DFT results

r²SCAN0 run on trigonal YSc2F9 [P-3m1] (remark: doubtful: it includes the strain energy of another functional's geometry) finished: formation energy referenced to the Pm-3m phases of ScF3 and YF3 = 0.279 meV/atom